Q: What does harmonic transition-state theory on r2SCAN+rVV10//rev-vdW-DF2 give for the reaction (CH3)3CNH2* → (CH3)3CNH* + H* on Mo(110) precovered with 2.3 acac per nm² (1.75 nm² cell, acac: acetylacetonate) (remark: the same calculation in rev-vdW-DF2 missed its lab check on clean surfaces' barriers; the layer has a lower arrangement that the search missed; the barrier may be too high, as the path starts above the reactants' lowest state; may be too fast, as any rise to the separated fragments isn't counted)?
A: The log10 of the forward rate constant in s⁻¹ at 200 °C is 3.4, the log10 of the forward rate constant in s⁻¹ at 300 °C is 5.1 and the log10 of the forward rate constant in s⁻¹ at 400 °C is 6.3.